Within r²SCAN, zinc-blende Si₀.₅Ge₀.₅(110) surface (F-43m) (11.9 Å film, hydrogen-capped) (remark: doubtful: it includes the strain energy of another functional's geometry) is found to have a surface energy relative to the bulk and H2 molecules of 0.231 J/m².
4H-germanium(0001) surface (P6₃/mmc) (13.2 Å film, hydrogen-capped) was studied in GGA-PBEsol, where its surface energy relative to the bulk and H2 molecules equals 0.266 J/m².
The (110) surface of 3C-SiC (F-43m) (10.8 Å film, hydrogen-capped) was studied in GGA-PBEsol, where its surface energy relative to the bulk and H2 molecules equals -0.037 J/m².